| formula | system | method | remark | dissociation energy at 0 K [eV] |
|---|---|---|---|---|
| gas-phase dissociation (CH2SiCl2)2⁻ → C2H3Cl4Si2 (SMILES Cl[Si]1(Cl)[CH][Si](Cl)(Cl)C1) + H⁻ | parent molecule: 1,1,3,3-tetrachloro-1,3-disilacyclobutane | ωB97M-V//ωB97X-D3(BJ) | not checked against measurements | 4.04 |
| the gas-phase dissociation YCl2(SH)⁻ → YCl(SH)⁻ + Cl | - | ωB97M-V//ωB97X-D3(BJ) | not checked against measurements | 5.22 |